First-principles data

Crystal, Space group, Theory, Result
Ca3InSn2, P4/mmm, r2SCAN, spectral position of the reflectivity minimum 440 nm; dip reflectance 41 %
Pt3RhY2Ge4, No. 115, r2SCAN, Y 4d contribution to N(EF) in states per eV per Y atom 0.74; Rh 4d contribution to N(EF) in states per eV per Rh atom 0.66; Pt 5d contribution to N(EF) in states per eV per Pt atom 0.28; Ge 4s contribution to N(EF) in states per eV per Ge atom 0.067; Ge 4p contribution to N(EF) in states per eV per Ge atom 0.33
ZnPt2Y, No. 62, r2SCAN, perceptual lightness L* 78; color coordinate a* 0.00; b* -1; chroma in the CIE L*a*b* colour space 1
AuGe12Si16P3, No. 1, r2SCAN, volume 20.9 Å3/atom
Zr4YN6, No. 63, r2SCAN, ρλ along the worst axis 102 ×10⁻¹⁶ Ω m²
Mo2LaO6, No. 4, r²SCAN+U shifted to the HSE06 gap, n∞ 2.30; optical permittivity ε_opt 5.30; refractive index n (λ = 589 nm) 2.46; static electronic birefringence 0.304; double refraction for 589 nm light 0.548; direct absorption edge (α = 1 μm⁻¹) 1.83 eV
IrThSb, No. 216, r²SCAN+rVV10, electron DOS effective mass 0.071 mₑ; electron effective density of states (Nc) at 300 K 4.8e+17 cm^-3; CB1–CB2 separation 0.89 eV; effective mass of holes 0.70 mₑ; hole DOS mass mdh 3.1 mₑ; NV (300 K) 1.4e+20 cm^-3
Rb2Li2ZrSe4, C2/m, r2SCAN, r2SCAN band gap before spin-orbit correction 1.23 eV
AlIn2Pd2, No. 164, r2SCAN, DOS(EF) 0.24 per eV per atom
Al2Sc, No. 194, r2SCAN, absorption cross section per unit volume of a small sphere in water from 400 to 700 nm 13 μm²/μm³; absorption cross section per unit volume of a small sphere in water from 700 to 1350 nm 4.9 μm²/μm³
La2YScTe4, P2/m, r²SCAN+rVV10, number of electrons in occupied 5d states per La atom 2.3; number of electrons in occupied 4f states per La atom 0.2; La 4f-band center vs. EF (occupied states) -1.92 eV; number of electrons in occupied 4d states per Y atom 2.2; number of electrons in occupied 3d states per Sc atom 1.9; Sc 3d-band center vs. EF (occupied states) -2.62 eV
CeSr3S7, No. 44, r²SCAN+rVV10, CBM effective mass 26.00 mₑ